DFT results

Cs2Na2HfS4 [C222, No. 21] by DFT (PBEsol) → hole eff. mass (directional harmonic avg.) 1.712 m0
ordered Cd0.5Zn0.5Te [Pna21, No. 33], uniaxial strain ∥ [001]: -3.6%, transverse dimensions constant by r2SCAN meta-GGA → hole eff. mass (directional harmonic avg.) 0.242 m0, total energy per atom referenced to zero strain 11.89 meV per atom, uniaxial stress σ (positive in tension) -3.235 GPa
C14H8O2 [P21/c, No. 14] by r2SCAN+D3(BJ) → hole eff. mass (directional harmonic avg.) 3.972 m0
CaCdOS [P63mc, No. 186], under uniaxial strain of +1% in the [0001] direction by TASK → hole eff. mass (directional harmonic avg.) 0.647 m0
KAg2PCl6 [R3, No. 146] by r2SCAN meta-GGA (remark: doubtful: it relaxed to a cell whose proportions differ from the given one's by over 8%) → hole eff. mass (directional harmonic avg.) 2.515 m0
PNO [Cc, No. 9] by GLLB-SC → hole eff. mass (directional harmonic avg.) 1.556 m0
α-SnSe [Pnma], -0.75% uniaxial strain along [001] by vdW-DF-C09 → hole eff. mass (directional harmonic avg.) 0.307 m0 [experiment: unstrained SnSe (orthorhombic, Pnma): hole mass 0.15 m_e (density-of-states)]
HfO2 [P42/nmc, No. 137] by HSE06 hybrid DFT (remark: doubtful) → hole eff. mass (directional harmonic avg.) 1.191 m0
n-butane (C4H10), (001) biaxial strain, ε = -2.4% by HSE06+D3 (remark: doubtful: two programs disagree under rVV10) → hole eff. mass (directional harmonic avg.) 2.939 m0
ScHfNO2 [I212121, No. 24], (001) biaxial strain, ε = -1% by DFT-LDA → hole eff. mass (directional harmonic avg.) 0.934 m0
C2H18CdN2O12S2 [P-1, No. 2], under 1.5 GPa pressure by rVV10 (remark: doubtful) → hole eff. mass (directional harmonic avg.) 3.943 m0
C14H12O8S4 [P-1, No. 2] by r2SCAN+D4 → hole eff. mass (directional harmonic avg.) 2.211 m0
Ag3VS3Te [R3m, No. 160] by DFT (PBEsol) → hole eff. mass (directional harmonic avg.) 0.602 m0, shear modulus (VRH average) 11.61 GPa, aggregate Young's modulus Y (VRH) 30.56 GPa, elastic constant C11 47.83 GPa, elastic constant C12 22.02 GPa
Li2TeBr6 [R-3] by TM → hole eff. mass (directional harmonic avg.) 1.862 m0
KCdCO3H [P-6m2, No. 187], cell parameters taken from KCdCO3F by DFT (PBEsol) → hole eff. mass (directional harmonic avg.) 1.364 m0
La3TiO4Cl5 [Pnma] by r2SCAN meta-GGA → hole eff. mass (directional harmonic avg.) 0.933 m0
BaAl2O4 [P6322, No. 182], (0001) biaxial strain, ε = +1.2% by DFT (PBEsol) (remark: doubtful) → hole eff. mass (directional harmonic avg.) 2.922 m0
SnPt2Se6 [C2/m, No. 12] by rev-vdW-DF2 (remark: doubtful: the gap is so narrow that the bands may be inverted) → hole eff. mass (directional harmonic avg.) 0.348 m0
ordered Ga0.75Al0.25P0.25As0.75 [P3m1, No. 156], (10-10) biaxial strain, ε = +1% by SCAN+rVV10 → hole eff. mass (directional harmonic avg.) 0.173 m0
C10H4N4S4 [P21/c, No. 14], under 6 GPa pressure by r2SCAN+rVV10 → hole eff. mass (directional harmonic avg.) 0.722 m0
In2Al4P5Sb [P3m1, No. 156] by TASK → hole eff. mass (directional harmonic avg.) 0.306 m0
ordered Mg0.5Cd0.5PbO2 [Pmm2, No. 25], cell parameters taken from MgCdSn2O4 by r2SCAN+D3(BJ) → hole eff. mass (directional harmonic avg.) 0.895 m0, median ħω of optical transitions 4.456 eV
ordered In0.4Al0.6As0.8Sb0.2 [Imm2, No. 44] by LAK → hole eff. mass (directional harmonic avg.) 0.386 m0
Cu2ZnTiS4 [Pmn21, No. 31] by BLYP → hole eff. mass (directional harmonic avg.) 0.954 m0
BaSrLaBiO6 [Cm], on the lattice of BaSrLaTaO6 by DFT (PBEsol) (remark: doubtful) → hole eff. mass (directional harmonic avg.) 1.161 m0
Ga3Se2S [P3m1, No. 156], (0001) biaxial strain, ε = +1.5% by r2SCAN+D3(BJ) → hole eff. mass (directional harmonic avg.) 0.333 m0, total energy per atom referenced to zero strain 3.985 meV per atom, mean in-plane normal stress in the tension-positive convention 1.908 GPa
Ba2BiTaO6 [C2/m, No. 12], (010) biaxial strain, ε = +3% by DFT (PBEsol) (remark: doubtful) → hole eff. mass (directional harmonic avg.) 0.443 m0
Rb3Ag3As2 [R-3m] by r2SCAN meta-GGA (remark: doubtful) → hole eff. mass (directional harmonic avg.) 0.892 m0
ordered CuAl0.5In0.5O2 [R-3m, No. 166], cell parameters taken from Cu2InGaO4 by DFT (PBEsol) (remark: doubtful) → hole eff. mass (directional harmonic avg.) 3.314 m0
Cs4Rb4ZnHgBi4 [C2/m] by HSE06 hybrid DFT (remark: doubtful) → hole eff. mass (directional harmonic avg.) 1.208 m0
cubic PbTiO3 by DFT (PBEsol) → hole eff. mass (directional harmonic avg.) 0.410 m0
SrCaMgPAs [Cmc21], +2.4% biaxial strain in the (100) plane by GLLB-SC → hole eff. mass (directional harmonic avg.) 0.523 m0